First-principles data

Q: What does r2SCAN+rVV10 give for an unsupported 6-cation-layer (001) slab cleaved from ferroelectric o-HfO₂ (Pca21) (polar axis along c, 1 × (O → 2 F) per face per 26 Å² cell, face polarity as cut) (remark: not checked against measurements; the film left that phase as it relaxed, and what it became depends on the search)?
A: The surface excess energy per unit area, averaged over the top and bottom surfaces and referenced to the crystal and free HF and H₂O at 0 K is 0.255 J/m^2, the relative energy (references: monoclinic P21/c bulk, free HF and free H₂O, 0 K) is 114.4 meV per cation and the vacuum-level shift on going from the negatively to the positively polarised face is -0.14 eV.

Q: What does LAK on r2SCAN geometries give for an O atom (neighbours Zn at 1.92 Å (which has 3 O), Zn at 1.93 Å (4 O), Zn at 1.94 Å (5 O), Zn at 2.19 Å (5 O); 3.39 Å from the defect) at an O vacancy (charge +1; the missing O was bonded to 1 In, 1 Ga and 2 Zn; nearest metals Ga at 1.6 Å, Zn at 2.1 Å, In at 2.3 Å, Zn at 2.7 Å and Ga at 3.4 Å) in amorphous InGaZnO4 (cooled at 270 K/ps) (remark: not checked against measurements; a learned potential made the glass; the structure isn't a minimum in HSE06; this form is never the stable one in HSE06)?
A: The contact hyperfine parameter for O-17 is -29.7 MHz, the principal ¹⁷O HFCC (smallest in magnitude) is -19.8 MHz, the intermediate-magnitude principal value of the ¹⁷O hyperfine tensor is -20.0 MHz and the principal ¹⁷O hyperfine coupling constant of largest magnitude is -49.3 MHz.

Q: What does B2GP-PLYP-D3(BJ)//ωB97X-D3(BJ) give for gaseous SiEt2 (name: diethylsilicon)?
A: The adiabatic electron affinity (AEA) is 0.51 eV.

Q: What does r²SCAN give for an O atom (bonded to 4 In; 2.91 Å from the defect) at interstitial H (charge +1; as a hydroxyl; nearest metals In at 2.5 Å, In at 2.6 Å, In at 2.7 Å, In at 2.8 Å and In at 3.0 Å) in In₂O₃ in the amorphous phase (remark: such values missed their lab check; a learned potential made the glass)?
A: The nuclear quadrupole coupling constant C_Q of ¹⁷O is -2.05 MHz and the electric field gradient asymmetry parameter is 0.43.

Task: estimate the r2SCAN-D4/SMD//B3LYP-D4 with 12 explicit outer waters result for the aqueous binding of C₃H₂O₄²⁻ to [Sr(H₂O)₉]²⁺ yielding [Sr(C₃H₂O₄)(H₂O)₆] + 3 H₂O (ligand, in any protonation state: malonate) (remark: the same calculation in ωB97M-V/SMD missed its lab check; the method's mean absolute error on like measurements is 1.9 log units).
Answer: log10 K_assoc at T = 25 °C 1.4

Task: estimate the HSE06 result for an interstitial argon atom in anosovite-type tantalum(V) nitride.
Answer: nearest-neighbor Ar-N distance (charge state 0) 2.63 Å

Q: What does rev-vdW-DF2 give for Ti(NH₂)I₂ on the N/Ti-terminated (100) surface of TiN?
A: The sum of net atomic Bader charges over the adsorbate is -0.21 e, the work function shift on adsorption at 1 adsorbate per 1.07 nm² is 0.56 eV and the wavenumber of the stiffest harmonic adsorbate mode is 3430 cm⁻¹.

Task: estimate the PBEsol on HSE06 geometries result for Al on Ti's site next to a vacancy of O in anatase TiO2 (I41/amd) (charge +2, spin 1/2, about C1 symmetry, nucleus: O with 3 Ti at 2.05 to 2.23 Å, with the most spin) (remark: the defect's images may have set the spin's place).
Answer: isotropic hyperfine interaction with the oxygen-17 nucleus -25.4 MHz, ¹⁷O axial hyperfine parameter b with A∥ = a + 2b -96.8 MHz, C_Q(¹⁷O) -10.0 MHz and net unpaired spin inside the atomic Voronoi polyhedron 0.669 electrons

Q: What does PBE0-D3(BJ) give for the gas-phase reaction Te(NEt2)2 + NH3 → Te(NH2)(NEt2) + HNEt2?
A: The imaginary frequency of the transition state (absolute value) is 845 cm⁻¹, the d_TS(N-H), breaking bond is 1.425 Å, the d_TS(Te-N), breaking bond is 2.184 Å, the N···H separation in the TS structure for the nascent bond is 1.171 Å and the Te···N separation in the TS structure for the nascent bond is 2.396 Å.

Task: estimate the PBEsol ΔSCF on r2SCAN+rVV10 geometries result for a surface O atom (bonded to H and Si, and to Hf of the adsorbate; level with the adsorbate-free surface's top heavy atom) beside the adsorbed product of the step O-Hf(NEt2)3* → O-Hf(NEt2)(NEtCHMe)* + HNEt2 (earlier: Hf(NEt2)4 binds at O-H and loses NEt2 as HNEt2) on α-cristobalite SiO2(101) with 4.9 single silanols per nm² (coverage 0.61 per nm²) (remark: its lab check passed, but had no case like this; the product may have lower forms).
Answer: O 1s BE (vs. E_vac of the adsorbate-free surface, one-point calibration to experiment) 539.54 eV and E_B(O 1s) − E_B(substrate O 1s) 1.59 eV

Q: What does scalar-relativistic LDA give for a neutral B atom interacting with a neutral Rb atom in vacuum (collision: head-on, energy: CM frame, electronic state: lowest found) (remark: not checked against measurements)?
A: The distance of closest approach at 1 eV is 1.827 Å, the distance of closest approach at 3 eV is 1.632 Å, the distance of closest approach at 10 eV is 1.341 Å, the distance of closest approach at 30 eV is 1.083 Å, the distance of closest approach at 100 eV is 0.811 Å and the distance of closest approach at 300 eV is 0.570 Å.

Q: What does rev-vdW-DF2//r2SCAN+rVV10 give for the reaction BH2* → BH* + H* (decomposition of an adsorbed fragment; the group's H moves to a surface Si atom that is three or more bonds from its site, and its B atom bonds to a surface Si atom that is two bonds from its site) at the two atoms of one dimer (Si-BH2 and Si-H) on otherwise clean Si(001)-2×1 under −3.0% in-plane strain (surface supercell of 2.22 nm²) (remark: not checked against measurements; the surface rearranged as it relaxed)?
A: The ΔE to the best-site product found is -0.63 eV.